CH3-terminated amorphous SiO2 (4.1 Si-CH3 nm⁻²), surface Si atom (bonded to 3 O, and to O of the adsorbate; 1.5 Å below the adsorbate-free surface's top heavy atom) beside reacted EtCOOH (turned into C4H9O2 (with CH3 from the slab, on Si)), adsorbed at a surface density of 0.69 × 10¹⁴ per cm² by r2SCAN+rVV10 (remark: one small patch, and a learned potential made the glass; other products may be lower) => min. Si-O bond distance 1.61 angstrom, largest bond length d(Si–O) 1.66 angstrom, distance from surface Si to the bonded O atom of the adsorbate 1.62 angstrom